Calculated properties

With r2SCAN, we obtain for SrAgAl<sub>3</sub> (Cmcm, #63) a d<sub>NN</sub>(Ag–Al) of 2.63 Å and a d<sub>NN</sub>(Sr–Al) of 3.30 Å.

Calculations on Cs<sub>2</sub>Li<sub>2</sub>PbBr<sub>6</sub> (C2/m, #12) with r²SCAN+rVV10 yield a d<sub>NN</sub>(Li–Br) of 2.38 Å, a d<sub>NN</sub>(Pb–Br) of 3.00 Å and a d<sub>NN</sub>(Cs–Br) of 3.61 Å.